Simulation summary

Crystal; Symmetry; System; Theory; Remark; net magnetization [μB/atom]
ZrNb2ReS8; P3m1, No. 156; -; rVV10; doubtful: two programs disagree under rVV10; 0.09
Mo2Ru3Ni; P-6m2, No. 187; -; GGA-PBEsol; -; 0.05
MgFeO2; P4/mmm, No. 123; -; LDA+SOC; -; 0.94
Nb3CrC4; Pm-3m; -1% biaxial strain in the (001) plane; MS1; -; 0.28
MoVSe4; P-6m2; on the lattice of MoVS4; r2SCAN+rVV10; -; 0.16
Hf2CrN3; Immm, No. 71; (001) in-plane biaxial strain of -1.5%; HSE; -; 0.46
Co7In; Fm-3m, No. 225; constrained to the Rh7In lattice; r2SCAN+rVV10; -; 1.60
CuGeF6; P-1, No. 2; (001) in-plane biaxial strain of -1.5%; HSE; -; 0.12
TaRhNiMn; I-4m2, No. 119; -; PBEsol+SOC; -; 0.00
Co2PdPt5; I4/mmm, No. 139; +2.4% strain along the [001] axis, no transverse cell relaxation; HISS; -; 0.92
FeCoNi2; P4/mmm; -1% biaxial strain in the (001) plane; HSE; -; 1.60
Gd2Cu2GeSn; P-6m2, No. 187; -; LDA; -; 2.35